rhombohedral Cd<sub>3</sub>Zn<sub>2</sub>SSe<sub>4</sub> (space group R3m)
functional: Stillinger-Weber (force field)
remark: without LO-TO splitting
highest-frequency Γ mode without LO–TO splitting: 369 1/cm

Ir2In5 (space group C2/c)
functional: DFT (PBEsol)
remark: without LO-TO splitting
highest-frequency Γ mode without LO–TO splitting: 224 1/cm

tetragonal W<sub>2</sub>IrRh (space group I4/mmm)
functional: PET-OMat-S (machine-learned potential)
remark: without LO-TO splitting
highest-frequency Γ mode without LO–TO splitting: 216 1/cm

hexagonal PtPd<sub>5</sub> (space group P-6m2)
functional: DFT (PBEsol)
remark: without LO-TO splitting
highest-frequency Γ mode without LO–TO splitting: 221 1/cm

monoclinic OsRuP<sub>4</sub> (space group P2/m)
functional: SevenNet-0 (machine-learned potential)
remark: without LO-TO splitting
highest-frequency Γ mode without LO–TO splitting: 405 1/cm

hexagonal Ti<sub>3</sub>AsSe<sub>3</sub> (space group P6<sub>3</sub>/m)
functional: PET-OMat-S (machine-learned potential)
remark: without LO-TO splitting
highest-frequency Γ mode without LO–TO splitting: 306 1/cm

monoclinic Ir<sub>3</sub>Ni<sub>7</sub> (space group C2/m)
functional: DFT (PBEsol)
remark: without LO-TO splitting
highest-frequency Γ mode without LO–TO splitting: 272 1/cm

tetragonal MoPd<sub>3</sub> (space group I4/mmm)
functional: MEAM (force field)
remark: without LO-TO splitting
highest-frequency Γ mode without LO–TO splitting: 252 1/cm